Calculated properties

We ran PBEsol on Al3As2Sb (P3m1) (+1% biaxial strain in the (0001) plane, other dimensions held) (remark: without LO-TO splitting) and found that its highest optical phonon frequency at Γ is 366 cm^-1. When HfTa<sub>2</sub>C<sub>3</sub> (hafnium tantalum carbide) (C2/m) (uniaxial strain ε = -3% along [010]) is calculated with PBE, the longest Hf bond length in the first coordination shell is 2.291 angstrom and the strain averaged over the two transverse directions is 0.700 %.